DFT results

GGA-PBEsol predicts that a single Cr adatom on Pd(111) has a nearest-neighbor Pd distance at the lowest-energy site of 2.43 Å, an adsorption height at the most stable site, measured from the clean surface's topmost atom of 1.80 Å, a Bader partial charge at the energetically preferred site of 0.77 e, a magnitude of the Hirshfeld atomic spin population N↑ − N↓ of the adatom at the minimum-energy site of 3.78 μB and a ΔE_hcp-fcc of 0.007 eV.